DFT results

| Formula | Symmetry | System | Functional | Remark | Result |
|---|---|---|---|---|---|
| Ba2VO4 (barium vanadium oxide) | #139 | (001) facet, top layer BaO, then VO2, from the bulk band edges | HSE06 hybrid DFT | - | ionization energy 2.9 eV |
| intermetallic La8Ir5Pd | #82 | (110) facet, top layer Pd, then Ir | r2SCAN meta-GGA | - | electron work function 3.3 eV |
| palladium thiophosphate | #164 | Cl substituting for S (ClS), crystallographic site 2d, x/a = 1/3, y/b = 2/3, z/c = 0.6 | r2SCAN+rVV10 with HSE06 band edges | further charges may be stable | emission FWHM at 300 K for hole capture in charge state -1 0.43 eV |
| orthorhombic zinc silicon nitride | #33 | Zn antisite on the Si site (ZnSi) | r2SCAN with HSE06 band edges | further charges may be stable | E(3+/2+) - E_VBM 0.09 eV; E_CBM - E(3+/2+) 4.76 eV; E(-/2-) - E_VBM 2.02 eV; E_CBM - E(-/2-) 2.83 eV |
| AgScS2 (silver scandium sulfide) | #164 | S self-interstitial (S_i) | r2SCAN with HSE06 band edges | - | ZPL for capture of a valence-band hole (initial charge state -2) 1.27 eV; reorganization energy for hole capture by the q = -2 defect 1.04 eV |
| LaNi2Sn2 | P4/nmm | (101) surface, ending in La over NiSn | r2SCAN meta-GGA | - | displacement of surface lanthanum atoms away from the middle of the slab -0.35 Å |
| monoclinic hafnium dioxide | - | defect pair of an O monovacancy and W substituting for Hf (VO–WHf) | r2SCAN meta-GGA | - | association energy ((W_Hf–V_O)′′ from W_Hf′ + V_O′, positive = bound) 1.71 eV |
| zinc aluminum telluride | #82 | vanadium substituting for Zn | r2SCAN+rVV10 with HSE06 band edges | further charges may be stable | free-to-bound emission linewidth at 300 K (electron capture in charge state +1) 0.28 eV |